Calculations on the divacancy in elemental silicon (charge +1, spin 1/2, about C2h symmetry, nucleus: Si with 4 Si at 2.36 Å, 5.88 Å from the atom with the most spin, mean of 2 alike) with r2SCAN on HSE06 geometries (remark: the ground state is unsure; not the lowest state that a search found; the isotropic part lacks core polarization) yield an isotropic ²⁹Si hyperfine coupling a of -10.5 MHz and an axial ²⁹Si hyperfine coupling b (A∥ = a + 2b) of -1.04 MHz.